Simulation summary

When pyrargyrite (Ag$_3$SbS$_3$) is calculated with r2SCAN, the ε$_∞$ (r2SCAN) is 7.92.
In experiments on KI (Fm-3m), the electronic permittivity is 2.69 (NaCl structure, square of refractive index). When KI (Fm-3m) is calculated with r2SCAN, the ε$_∞$ (r2SCAN) is 2.78.
We ran r2SCAN on SrO2 (I4/mmm) and found that its ε$_∞$ (r2SCAN) is 3.10.
When Li$_7$NbO$_4$F$_4$ (Fmm2) is calculated with r2SCAN, the ε$_∞$ (r2SCAN) is 3.09.
Experimentally, CuGaTe2 (I-42d) has an electronic permittivity of 8 (chalcopyrite, from refractive index squared). When chalcopyrite CuGaTe$_2$ is calculated with r2SCAN, the ε$_∞$ (r2SCAN) is 11.71.
We ran r2SCAN on Ag$_2$MgI$_4$ (I$\bar{4}$2m) and found that its ε$_∞$ (r2SCAN) is 4.08.
We ran r2SCAN on BiInTe$_3$ (R3m) and found that its ε$_∞$ (r2SCAN) is 19.39.
We ran r2SCAN on KAlS2 (Pna21) and found that its ε$_∞$ (r2SCAN) is 3.66.
We ran r2SCAN on RbClO3 (R3m) and found that its ε$_∞$ (r2SCAN) is 2.39.
We ran r2SCAN on K2PtP2 (Cmcm) and found that its ε$_∞$ (r2SCAN) is 8.24.
We ran r2SCAN on LiInSnTe$_4$ (I$\bar{4}$) and found that its ε$_∞$ (r2SCAN) is 8.39.
We ran r2SCAN on Hg$_3$Te$_2$F$_2$ (I2$_1$3) and found that its ε$_∞$ (r2SCAN) is 6.97.